{"compound": "Co3Mn3Zr3SiGe2", "space_group": "Imm2, orthorhombic", "method": "r²SCAN+rVV10", "remark": "doubtful: it includes the strain energy of another functional's geometry", "energy of mixing from ZrMnCoGe and ZrMnCoSi in the F-43m structure [meV/atom]": -0.345}